Computed values

At the r2SCAN meta-GGA level, Ca3 In1 P3 (space group Pnma) (absolute temperature 600 K) shows a lattice thermal conductivity κ_L of 1.2 W/(m K), a monoisotopic lattice thermal conductivity of 1.2 W/(m K), a lattice thermal conductivity of a polycrystal with 100 nm grains of 1.1 W/(m K), a phonon thermal diffusivity D_ph of 0.73 mm²/s, an isochoric heat capacity Cv of 1.68 MJ/(m³ K) and a specific-heat-weighted anharmonic phonon linewidth in percent of frequency of 4.2.

At the r2SCAN meta-GGA level, MgIn2GeN4 (space group I-42m) (at 600 K) shows a lattice thermal conductivity κ_L in the a direction of 27 W/(m K), a κ_L along b of 27 W/(m K) and a lattice thermal conductivity along [001] of 25 W/(m K).

According to r2SCAN+rVV10, Bi2 Sn1 Te4 (space group R3̄m) (absolute temperature 300 K) has a lattice thermal conductivity κ_L in the a direction of 1.4 W/(m K), a κ_L along b of 1.4 W/(m K) and a lattice thermal conductivity along [001] of 0.59 W/(m K).

At the r2SCAN meta-GGA level, In1 O4 Ru1 (space group P2/c) (absolute temperature 300 K) shows a lattice thermal conductivity κ_L of 14 W/(m K), a monoisotopic lattice thermal conductivity of 14 W/(m K), a lattice thermal conductivity of a polycrystal with 100 nm grains of 8.0 W/(m K), a phonon thermal diffusivity D_ph of 5.2 mm²/s, an isochoric heat capacity Cv of 2.69 MJ/(m³ K) and a specific-heat-weighted anharmonic phonon linewidth in percent of frequency of 1.1.

At the r2SCAN+rVV10 level, Cd1 Cu2 Se2 Si1 Te2 (space group Fmm2) (absolute temperature 300 K) shows a lattice thermal conductivity κ_L in the a direction of 3.5 W/(m K), a κ_L along b of 3.4 W/(m K) and a lattice thermal conductivity along [001] of 2.8 W/(m K).

At the r2SCAN meta-GGA level, Ge1 Lu2 O5 (space group C2/c) (absolute temperature 600 K) shows a lattice thermal conductivity κ_L in the a direction of 1.7 W/(m K), a κ_L along b of 1.6 W/(m K) and a lattice thermal conductivity along [001] of 1.5 W/(m K).

At the r2SCAN+U level, La2NiCoO6 (space group R-3) (at 600 K) shows a lattice thermal conductivity κ_L in the a direction of 1.8 W/(m K), a κ_L along b of 1.8 W/(m K) and a lattice thermal conductivity along [001] of 2.0 W/(m K).

According to r2SCAN+rVV10, gold monosulfide (space group C2/m) (absolute temperature 300 K) has a lattice thermal conductivity κ_L in the a direction of 1.8 W/(m K), a κ_L along b of 24 W/(m K) and a lattice thermal conductivity along [001] of 2.1 W/(m K).

According to r2SCAN meta-GGA, Ba2 Cu2 O10 Pt1 Sr1 Y2 (space group C2/m) (absolute temperature 300 K) has a lattice thermal conductivity κ_L in the a direction of 3.6 W/(m K), a κ_L along b of 4.4 W/(m K) and a lattice thermal conductivity along [001] of 3.8 W/(m K).

At the r2SCAN+U level, Mn1 Ni1 O6 Sc2 (space group P2₁/c) (absolute temperature 300 K) shows a lattice thermal conductivity κ_L in the a direction of 5.0 W/(m K), a κ_L along b of 5.3 W/(m K) and a lattice thermal conductivity along [001] of 4.6 W/(m K).

At the r2SCAN meta-GGA level, Mg1 Ni2 Sb2 Zr1 (space group I4̄2d) (absolute temperature 300 K) shows a lattice thermal conductivity κ_L in the a direction of 8.6 W/(m K), a κ_L along b of 8.6 W/(m K) and a lattice thermal conductivity along [001] of 7.9 W/(m K).

At the r2SCAN meta-GGA level, arsenopyrite-type rhodium diantimonide (absolute temperature 300 K) shows a lattice thermal conductivity κ_L of 16 W/(m K), a monoisotopic lattice thermal conductivity of 16 W/(m K), a lattice thermal conductivity of a polycrystal with 100 nm grains of 8.3 W/(m K), a phonon thermal diffusivity D_ph of 9.0 mm²/s, an isochoric heat capacity Cv of 1.78 MJ/(m³ K) and a specific-heat-weighted anharmonic phonon linewidth in percent of frequency of 0.32.

According to r2SCAN+U, Mn1 O8 P2 Zn2 (space group P2₁/c) (absolute temperature 600 K) has a lattice thermal conductivity κ_L in the a direction of 1.4 W/(m K), a κ_L along b of 1.1 W/(m K) and a lattice thermal conductivity along [001] of 1.3 W/(m K).

According to r2SCAN+rVV10, Cd4Te3S (space group Pmm2) (at 300 K) has a lattice thermal conductivity κ_L in the a direction of 3.5 W/(m K), a κ_L along b of 2.9 W/(m K) and a lattice thermal conductivity along [001] of 2.9 W/(m K).

At the r2SCAN+rVV10 level, Bi1 Ca3 Te1 (space group Cmce) (absolute temperature 300 K) shows a lattice thermal conductivity κ_L in the a direction of 0.87 W/(m K), a κ_L along b of 1.4 W/(m K) and a lattice thermal conductivity along [001] of 1.3 W/(m K).

According to r2SCAN meta-GGA, monazite-type strontium selenate (absolute temperature 300 K) has a lattice thermal conductivity κ_L of 1.5 W/(m K), a monoisotopic lattice thermal conductivity of 1.5 W/(m K), a lattice thermal conductivity of a polycrystal with 100 nm grains of 1.4 W/(m K), a phonon thermal diffusivity D_ph of 0.72 mm²/s, an isochoric heat capacity Cv of 2.13 MJ/(m³ K) and a specific-heat-weighted anharmonic phonon linewidth in percent of frequency of 3.5.